Calculated properties

Compound & Case & Functional & Remark & Result \\
\hline
2H polytype of WSe2 (P63/mmc) with arsenic replacing 6.25% of the selenium (2.0×10²¹ dopant atoms per cm³) & bulk layered structure, periodically repeated neutral impurities, r2SCAN+rVV10 lattice of the pure host, spin-orbit coupling not included & HSE06 on r2SCAN+rVV10 geometries & not checked against measurements & Fermi level below the valence band edge (undoped host with as many holes in rigid bands) 0.462 eV; density of states at the Fermi level (undoped host with as many holes in rigid bands) 1.1e+22 per eV per cm³ \\
WSe2 (2H polytype, P63/mmc) containing 5.0×10²⁰ As atoms per cm³ on 1.56% of its Se lattice sites & bulk layered structure, periodically repeated neutral impurities, r2SCAN+rVV10 lattice of the pure host, spin-orbit coupling not included & LAK on r2SCAN+rVV10 geometries & not checked against measurements; the sampled k-points may miss some valleys & Fermi level below the valence band edge 0.236 eV; Fermi level below the conduction band edge 1.396 eV \\
hexagonal SiC (4H, P6₃mc) containing 7.6×10²⁰ Ga atoms/cm³ in place of 1.56% of the Si atoms & ordered array of neutral impurities on hexagonal (h) sites, 4 nearest-neighbor C, pure host's r2SCAN lattice, local symmetry 3m, spin-orbit coupling neglected & r2SCAN meta-GGA & not checked against measurements; another form is close in energy, and other methods may prefer it & Fermi level below the valence band edge 0.115 eV; Fermi level below the conduction band edge 2.679 eV \\
Ga-site-doped GaAs (F-43m) with 6.9×10²⁰ Be atoms per cm³ (3.12% of that sublattice) & neutral dopants in a periodic supercell, undoped r2SCAN lattice parameters, without SOC & HSE06 on r2SCAN geometries & not checked against measurements & Fermi level below the valence band edge (undoped host with as many holes in jellium) 0.232 eV \\
Si3Ge (P-4m2) with B on 4.17% of the Si sites (1.5×10²¹ cm⁻³) & ordered alloy, periodic array of neutral dopants, site beside 4 Si, at the undoped r2SCAN lattice, site symmetry -42m, no spin-orbit coupling & LAK on r2SCAN geometries & not checked against measurements; another form is close in energy, and other methods may prefer it & Fermi level below the valence band edge (undoped host with as many holes in jellium) 0.420 eV \\
cubic SiC (3C, F-43m) with 6.25% of the silicon atoms replaced by boron (3.0×10²¹ cm⁻³) & neutral dopants in a periodic supercell, undoped r2SCAN lattice parameters, without SOC & HSE06 on r2SCAN geometries & not checked against measurements & Fermi level below the valence band edge (undoped host with as many holes in rigid bands) 0.271 eV; density of states at the Fermi level (undoped host with as many holes in rigid bands) 1.5e+22 per eV per cm³ \\
Ge-site-doped SiGe (F-43m) with 3.7×10²⁰ B atoms per cm³ (1.56% of that sublattice) & periodically doped ordered alloy, neutral impurities, r2SCAN cell parameters from before doping, excluding SOC & TASK on r2SCAN geometries & not checked against measurements & Fermi level below the valence band edge (undoped host with as many holes in jellium) 0.213 eV \\
In-substituted Si3Ge (P-4m2, 2.08% of Si atoms replaced, dopant density 7.5×10²⁰ cm⁻³) & ordered alloy, periodic array of neutral dopants, site beside 2 Si and 2 Ge, at the undoped r2SCAN lattice, site symmetry mm2, no spin-orbit coupling & r2SCAN meta-GGA & not checked against measurements; another form is close in energy, and other methods may prefer it & Fermi level below the valence band edge (undoped host with as many holes in jellium) 0.284 eV \\
crystalline SiGe (F-43m) containing 6.25 B_Ge impurities per hundred Ge sites (1.5×10²¹ cm⁻³) & periodically doped ordered alloy, neutral impurities, r2SCAN cell parameters from before doping, excluding SOC & LAK on r2SCAN geometries & not checked against measurements & Fermi level below the valence band edge (undoped host with as many holes in jellium) 0.440 eV \\
In-site-doped InP (F-43m) with 7.3×10²⁰ Cd atoms per cm³ (3.7% of that sublattice) & ordered doping with neutral centers, lattice parameters constrained to undoped r2SCAN+rVV10 values, excluding spin-orbit coupling & r2SCAN meta-GGA & not checked against measurements & Fermi level below the valence band edge (undoped host with as many holes in rigid bands) 0.196 eV; density of states at the Fermi level (undoped host with as many holes in rigid bands) 5.7e+21 per eV per cm³ \\
In-site-doped InP (F-43m) with 7.3×10²⁰ Mg atoms per cm³ (3.7% of that sublattice) & ordered doping with neutral centers, lattice parameters constrained to undoped r2SCAN+rVV10 values, excluding spin-orbit coupling & HSE06 on r2SCAN geometries & not checked against measurements & Fermi level below the valence band edge 0.201 eV; Fermi level below the conduction band edge 1.624 eV \\
2H-WS2 (P63/mmc) with P on 2.08% of the S sites (7.7×10²⁰ cm⁻³) & bulk layered crystal, periodic array of neutral dopants, at the undoped r2SCAN+rVV10 lattice, no spin-orbit coupling & HSE06 on r2SCAN+rVV10 geometries & not checked against measurements & Fermi level below the valence band edge (undoped host with as many holes in rigid bands) 0.454 eV; density of states at the Fermi level (undoped host with as many holes in rigid bands) 2.9e+21 per eV per cm³ \\
InP (F-43m) with C on 3.7% of the P sites (7.3×10²⁰ cm⁻³) & periodic array of neutral dopants, at the undoped r2SCAN+rVV10 lattice, no spin-orbit coupling & r2SCAN meta-GGA & not checked against measurements & Fermi level below the valence band edge 0.187 eV; Fermi level below the conduction band edge 1.124 eV \\
SiGe (F-43m) with In on 3.7% of the Ge sites (8.7×10²⁰ cm⁻³) & ordered alloy, periodic array of neutral dopants, at the undoped r2SCAN lattice, no spin-orbit coupling & TASK on r2SCAN geometries & not checked against measurements; the Fermi level is uncertain & Fermi level below the valence band edge 0.360 eV; Fermi level below the conduction band edge 1.285 eV \\
4H-SiC (P63mc) with a substitutional Al concentration of 1.0×10²¹/cm³ (2.08% of Si lattice sites) & ordered array of neutral impurities on hexagonal (h) sites, 4 nearest-neighbor C, pure host's r2SCAN lattice, local symmetry 3m, spin-orbit coupling neglected & LAK on r2SCAN geometries & not checked against measurements; another form is close in energy, and other methods may prefer it & Fermi level below the valence band edge (undoped host with as many holes in jellium) 0.165 eV \\
2H-MoSe2 (P63/mmc) with V on 2% of the Mo sites (3.2×10²⁰ cm⁻³) & bulk layered crystal, periodic array of neutral dopants, at the undoped r2SCAN+rVV10 lattice, no spin-orbit coupling & LAK on r2SCAN+rVV10 geometries & not checked against measurements & Fermi level below the valence band edge (undoped host with as many holes in rigid bands) 0.182 eV; density of states at the Fermi level (undoped host with as many holes in rigid bands) 2.7e+21 per eV per cm³ \\
3C-SiC (F-43m) with Al on 6.25% of the Si sites (3.0×10²¹ cm⁻³) & periodic array of neutral dopants, at the undoped r2SCAN lattice, no spin-orbit coupling & LAK on r2SCAN geometries & not checked against measurements & Fermi level below the valence band edge (undoped host with as many holes in rigid bands) 0.267 eV; density of states at the Fermi level (undoped host with as many holes in rigid bands) 1.6e+22 per eV per cm³ \\
As-site-doped GaAs (F-43m) with 8.1×10²⁰ C atoms per cm³ (3.7% of that sublattice) & neutral dopants in a periodic supercell, undoped r2SCAN lattice parameters, without SOC & HSE06 on r2SCAN geometries & not checked against measurements & Fermi level below the valence band edge (undoped host with as many holes in rigid bands) 0.255 eV; density of states at the Fermi level (undoped host with as many holes in rigid bands) 5e+21 per eV per cm³ \\
4H-SiC (P63mc) with a substitutional B concentration of 1.0×10²¹/cm³ (2.08% of Si lattice sites) & ordered array of neutral impurities on hexagonal (h) sites, 4 nearest-neighbor C, pure host's r2SCAN lattice, local symmetry 3m, spin-orbit coupling neglected & TASK on r2SCAN geometries & not checked against measurements; another form is close in energy, and other methods may prefer it & Fermi level below the valence band edge (undoped host with as many holes in rigid bands) 0.168 eV; density of states at the Fermi level (undoped host with as many holes in rigid bands) 9e+21 per eV per cm³ \\
InP (F-43m) with Si on 6.25% of the P sites (1.2×10²¹ cm⁻³) & periodic array of neutral dopants, at the undoped r2SCAN+rVV10 lattice, no spin-orbit coupling & HSE06 on r2SCAN geometries & not checked against measurements & Fermi level below the valence band edge (undoped host with as many holes in rigid bands) 0.284 eV; density of states at the Fermi level (undoped host with as many holes in rigid bands) 6.8e+21 per eV per cm³ \\
crystalline SiGe (F-43m) containing 6.25 In_Si impurities per hundred Si sites (1.5×10²¹ cm⁻³) & periodically doped ordered alloy, neutral impurities, r2SCAN cell parameters from before doping, excluding SOC & HSE06 on r2SCAN geometries & not checked against measurements & Fermi level below the valence band edge 0.397 eV; Fermi level below the conduction band edge 1.295 eV \\
WSe2 (2H polytype, P63/mmc) containing 6.7×10²⁰ Nb atoms per cm³ on 4.17% of its W lattice sites & bulk layered structure, periodically repeated neutral impurities, r2SCAN+rVV10 lattice of the pure host, spin-orbit coupling not included & TASK on r2SCAN+rVV10 geometries & not checked against measurements; the sampled k-points may miss some valleys & Fermi level below the valence band edge 0.269 eV; Fermi level below the conduction band edge 1.617 eV \\
4H-SiC (P63mc) with a substitutional Ga concentration of 1.3×10²¹/cm³ (2.78% of Si lattice sites) & ordered array of neutral impurities on hexagonal (h) sites, 4 nearest-neighbor C, pure host's r2SCAN lattice, local symmetry 3m, spin-orbit coupling neglected & TASK on r2SCAN geometries & not checked against measurements; another form is close in energy, and other methods may prefer it & Fermi level below the valence band edge (undoped host with as many holes in jellium) 0.203 eV \\
Ge:Ga (Fd-3m, 3.12 at.% substitutional, N_Ga = 1.4×10²¹ cm⁻³) & neutral dopants in a periodic supercell, undoped r2SCAN lattice parameters, without SOC, CBM taken at L & LAK on r2SCAN geometries & not checked against measurements & Fermi level below the valence band edge (undoped host with as many holes in rigid bands) 0.486 eV; density of states at the Fermi level (undoped host with as many holes in rigid bands) 4.9e+21 per eV per cm³ \\